DFT results

compound & symmetry & theory & remark & barrier to splitting gaseous H2 in r2SCAN [eV] \\
\hline
(010) monoclinic hafnium molybdenum antimonide HfMoSb$_{4}$ surface & Cm & the study of a molecule's splitting in DFT (r²SCAN, on a path from the gas that only a learned potential relaxed) & on (010) & 0 \\